DFT results

Q: What does r2SCAN+rVV10 with HSE06 band edges give for PtSn (10-11) (P6_3/mmc)/BaHCl (101) (P4/nmm) (remark: this method failed a lab check: a barrier's change between two metals on one substrate)?
A: The barrier height Φ_Bn is 1.88 eV and the barrier height Φ_Bp is 2.55 eV.

Task: estimate the r2SCAN+rVV10 with HSE06 band edges result for LaSe (100) (Fm-3m)/Ba5Nb4O15 (0001) (P-3m1) (remark: this method failed a lab check: a barrier's change between two metals on one substrate).
Answer: barrier height Φ_Bn 0.50 eV and barrier height Φ_Bp 3.60 eV

Q: What does r2SCAN+rVV10 with HSE06 band edges give for YIr2 (111) (Fd-3m)/InSe (0001) (P6_3/mmc) (remark: this method failed a lab check: a barrier's change between two metals on one substrate)?
A: The barrier height Φ_Bn is 0.52 eV and the barrier height Φ_Bp is 0.60 eV.

Q: What does r2SCAN+rVV10 give for P63/mmc Nb2AlC(0001) on C2/m As2Te3(100) (remark: this method failed a lab check: work of separation)?
A: The interfacial work of separation is 3.16 J/m^2.

Task: estimate the r2SCAN with HSE06 band edges result for a Pd contact to BeTe (110) (remark: this method failed a lab check: a barrier's change between two contacts on one III–V crystal; this method failed a lab check: a barrier's change between two nitrides or other such compounds on Si or Ge).
Answer: barrier height Φ_Bn 1.90 eV and barrier height Φ_Bp 0.51 eV

Q: What does HSE06 hybrid DFT give for O in place of As at the interface of Pd(001) on GaAs(001) (1.56×10¹⁴ per cm²) (remark: an idealized interface; the same calculation in r2SCAN failed its lab check on Si and Ge)?
A: The Schottky barrier height for electrons is 0.50 eV and the valence-band Schottky barrier is 0.85 eV.

Task: estimate the r2SCAN with HSE06 band edges result for Re on 3C-SiC(110) (remark: this method failed its lab check).
Answer: barrier height Φ_Bn 0.48 eV and barrier height Φ_Bp 1.74 eV
As measured, Re on SiC (6H) has a Schottky barrier for electrons of 0.8 eV (single crystal, (0001) face, 298 K, n-type, Si-face, XPS).

Q: What does r2SCAN meta-GGA give for amorphous Ga0.7Zr0.3O1.65 on top of GaN (remark: a learned potential made the glass)?
A: The density ρ of the insulating film is 5.036 g cm⁻³ and the high-frequency dielectric constant of the insulator is 3.700.

Task: estimate the r2SCAN+rVV10 result for Pnma LaYO3(001) on Fm-3m ZrO2(110).
Answer: interfacial work of separation 2.50 J/m^2, shortest film–substrate distance 2.05 Å and interface dipole potential step ΔV -1.23 eV

Q: What does r2SCAN meta-GGA give for a RhAs contact to Cd2SeTe (001)?
A: The interfacial energy γ is 0.90 J/m^2.

Task: estimate the r2SCAN with HSE06 band edges result for Ni2B on ZnO(10-10) (remark: this method failed its lab check).
Answer: barrier height Φ_Bn -0.05 eV and barrier height Φ_Bp 2.55 eV

Task: estimate the r2SCAN+rVV10 result for RbI (100) (Fm-3m) with a Cu2CdSnS4 (001) (I-42m) overlayer.
Answer: interfacial work of separation 0.24 J/m^2, shortest film–substrate distance 2.68 Å and interface dipole potential step ΔV 0.69 eV

Task: estimate the r2SCAN+rVV10 result for Zr3GeO8 (101) (I-42m) with an As2Te3 (001) (C2/m) overlayer.
Answer: interfacial work of separation 0.51 J/m^2, shortest film–substrate distance 1.96 Å and interface dipole potential step ΔV 0.59 eV

Task: estimate the r2SCAN meta-GGA result for a TiSi2 contact to InAlAs2 (110).
Answer: interfacial energy γ 1.41 J/m^2

Task: estimate the r2SCAN+rVV10 with HSE06 band edges result for CaO (100) (Fm-3m) on a TlCl (100) (Pm-3m) substrate.
Answer: valence band offset ΔE_v (positive if lower in the substrate) -0.25 eV and conduction band offset ΔE_c (positive if lower in the substrate) 2.80 eV

Task: estimate the r2SCAN+rVV10 result for the Si-terminated RuSi (111) (caesium chloride type)/Li (110) interface.
Answer: interfacial work of separation 2.38 J/m^2, metal–substrate work of adhesion W_a (not exceeding 2σ_metal) 1.10 J/m^2, contact angle 0 deg and equilibrium interface separation d_eq 1.43 Å

Task: estimate the r2SCAN+rVV10 with HSE06 band edges result for the Sr-terminated SrZrO3 (010) (orthorhombic perovskite type)/RuAl (110) interface.
Answer: barrier height Φ_Bn 1.81 eV

Q: What does HSE06 hybrid DFT give for interfacial N-site Se in the In0.25Ga0.75N/GaN(0001) heterostructure (2.85×10¹⁴/cm²)?
A: The bulk-to-interface segregation energy ΔE_seg (GaN bulk reference) is -0.49 eV, the bulk-to-interface segregation energy ΔE_seg (In0.25Ga0.75N bulk reference) is -0.13 eV and the E(dopant in In0.25Ga0.75N) − E(dopant in GaN) is -0.36 eV.

Task: estimate the r2SCAN+rVV10 with HSE06 band edges result for Fm-3m CaS(100) on R-3m SmSI(0001) (remark: 4f levels left out).
Answer: valence band offset ΔE_v (positive if lower in the substrate) 1.39 eV and conduction band offset ΔE_c (positive if lower in the substrate) 1.61 eV

Task: estimate the r2SCAN+rVV10 result for Fm-3m Co2MnGa(110) on P4mm BaTiO3(110).
Answer: shortest film–substrate distance 1.89 Å and interface dipole potential step ΔV 1.12 eV

Task: estimate the r2SCAN+rVV10 result for HfO2 (001) (P4_2/nmc) with a Ga2O3 (0001) (R-3c) overlayer.
Answer: interfacial work of separation 1.28 J/m^2, shortest film–substrate distance 1.90 Å and interface dipole potential step ΔV -0.25 eV

Task: estimate the a dielectric-dependent hybrid with spin–orbit coupling result for the junction between KTaO3 and BaSnO3 on NdScO3(001) (remark: this method failed a lab check: barrier for electrons).
Answer: conduction band offset ΔE_c (positive if lower in the first layer) -0.453 eV

Q: What does r2SCAN with hybrid band edges give for amorphous Ca0.9Hf0.1O1.1 on top of monolayer WS2 (remark: a learned potential made the glass; this method failed its lab check)?
A: The conduction band offset (CBO, the insulator relative to the semiconductor) is 2.823 eV and the valence band offset (VBO, barrier for holes) is 0.002 eV.

Task: estimate the r2SCAN+rVV10 result for MoGe2 (001) (Pnma) with a W2C (101) (Pbcn) overlayer.
Answer: interfacial work of separation 4.40 J/m^2, shortest film–substrate distance 2.51 Å and work function of the film minus that of the substrate 0.02 eV

Task: estimate the r2SCAN+rVV10 result for monolayer InSe in contact with NbC (100).
Answer: unrelaxed work of adhesion 0.512 J/m^2, interfacial separation d_int 3.087 Å, work function Φ of the contact 3.656 eV and shift of the vacuum level caused by the 2D overlayer 0.466 eV

Task: estimate the r2SCAN meta-GGA result for crystalline Nb3HfC4 on top of amorphous HfSiO4, with 4.5 interfacial O atoms per nm² (remark: a learned potential made the glass; this method failed its lab check).
Answer: effective work function 4.209 eV

Task: estimate the r2SCAN+rVV10 with HSE06 band edges result for P-3m1 Ge2Sb2Te5(0001) on R-3m BaGeF6(11-20).
Answer: valence band offset ΔE_v (positive if lower in the substrate) 6.08 eV and conduction band offset ΔE_c (positive if lower in the substrate) -2.14 eV

Q: What does r2SCAN meta-GGA give for a Eu contact to CdS (0001)?
A: The interfacial energy γ is -5.85 J/m^2.

Task: estimate the r2SCAN meta-GGA result for a CoSi2 contact to Si (111), with H segregated at the interface.
Answer: interfacial energy γ 0.87 J/m^2

Q: What does HSE06 hybrid DFT give for interfacial indium impurity on silicon lattice sites, ScSi(010) on Si(001) (1.69×10¹⁴/cm²) (remark: a nearly equal site gives another shift; the Fermi level reaches a band edge; a lone dopant may differ; an idealized interface; the same calculation in r2SCAN failed its lab check)?
A: The n-SBH shift relative to the undoped interface is 0.10 eV.

Task: estimate the r2SCAN+rVV10 with HSE06 band edges result for Co (10-11) (P6_3/mmc)/AgInSe2 (110) (I-42d) (remark: this method failed a lab check: a barrier's change between two metals on one substrate).
Answer: barrier height Φ_Bn 0.00 eV and barrier height Φ_Bp 0.88 eV

Q: What does r2SCAN with HSE06 band edges give for a Zr5Si3 contact to 3C-SiC (110) (remark: this method failed its lab check)?
A: The barrier height Φ_Bn is 0.84 eV and the barrier height Φ_Bp is 1.39 eV.